Calculated properties

r2SCAN+rVV10 run on a free-standing (111) film of 5 cation layers cut from polar orthorhombic (Pca21) ZrO2, polar axis c, at -1.5% biaxial strain, bare (remark: the same calculation in HSE06 missed its lab check; the k-mesh can miss a band edge) finished: ionization energy (IE) from the bulk VBM at the face with positive polarization charge = 6.35 eV, ionisation potential from the bulk valence band maximum at the negatively polarised face = 8.31 eV
r2SCAN+rVV10//rev-vdW-DF2 run on CF2CCHC(CF2)O adsorbed on Al-terminated θ-CuAl2(001) (remark: the same calculation in rev-vdW-DF2 missed its lab check; some starts fell apart, so it may be short-lived) finished: formation energy relative to H2O(g), CH4(g), HF(g) and H2(g) = 8.37 eV
ωB97X-D3(BJ) run on gaseous Mo(C4H6)(CO)2⁻, doublet, anion of: (butadiene)dicarbonylmolybdenum finished: min. Mo-C distance (centre to ligand) = 1.891 Å, center-to-ligand d_max(Mo–C) = 2.283 Å, angle subtended at Mo by two C atoms = 87 deg, smallest C-Mo-C4H6 angle = 107 degrees, largest C-Mo-C4H6 angle = 146 degrees
B3LYP-D4/C-PCM run on the first intermediate in the aqueous cleavage of the Ge-O bond of Ge(OH)3-OSiH3 (a cluster model of SiGe's oxide) by HF2⁻ with NH4⁺, 3 further explicit waters, etchant at 1 mol/L, its parts already together, associative path; at this point: adduct finished: distance between the central Ge and the leaving O = 1.850 Å, Ge–F distance to the incoming group = 1.923 Å, angle θ between the newly formed bond and the bond to the leaving group (LG) = 179 deg
r2SCAN with semicore states run on amorphous In-Ga-Zn-O (In:Ga:Zn = 1:1:2), Ga atom (bonded to 4 O at 1.83 to 1.89 Å), no defects, quench #5 (remark: such values missed their lab check; a learned potential made the glass) finished: ⁷¹Ga quadrupolar coupling constant C_Q = -22.6 MHz
DD-r2SCAN + one-dimensional multiphonon theory with HSE06 coupling run on alpha-quartz SiO2 in P3221, vacancy–P defect pair (Vac_O–P_Si), total magnetization (μB): 0 for q = +1, 1 for q = 0, metastable minimum for q = 0 (remark: the carrier changes its orbital on the way; one vibration describes it poorly; from an extrapolated curve; such values missed their lab check badly, and real capture can be far faster) finished: direct multiphonon electron capture cross-section at 300 K, charge state +1 = 1.2e-14 cm²
transition-state theory on rev-vdW-DF2//r2SCAN+rVV10 run on silicon (100)-(2×1) surface in which every dimer carries one NH2 group and one hydrogen atom (NH2 always on the same side of the row), reaction C4H9S* → C4H8 + SH* at a full inhibitor layer of butanethiol (bound by BuSH + NH2* → C4H9S* + NH3; 3.4 per nm²), 1.18 nm² surface unit cell (remark: r2SCAN+rVV10 missed its lab check on layers' densities and losses) finished: activation energy of the forward reaction from the local Arrhenius slope at 250 °C = 2.23 eV, log10(k_f/s⁻¹) at 250 °C = -6.7, log10 of the backward rate constant (s⁻¹) at 250 °C = -3.5, E_a,des of the gaseous product at 250 °C (Arrhenius) = 0.34 eV, log10 k_des (k_des in s⁻¹) for the gaseous product at 250 °C = 12.3
RPBE//rev-vdW-DF2 run on C2H6 on the (110) surface of molybdenum (remark: the same calculation in rev-vdW-DF2 missed its lab check) finished: surface binding energy of the adsorbate, E_b (negative if bound) = 0.21 eV, formation energy relative to CH4(g) and H2(g) = 1.04 eV